Computed values

According to GLLB-SC, GaAl2N3 in C222 has an average electron effective mass of 0.29 m_e.